{"compound": "AlCl3", "system": "sheet, -1% biaxial strain in its plane", "method": "PBE0@PBE", "calculated band gap Eg [eV]": 7.9}
{"compound": "Li2PbMgP2O8", "space_group": "P-3", "method": "HSE06@PBE", "calculated band gap Eg [eV]": 6.5}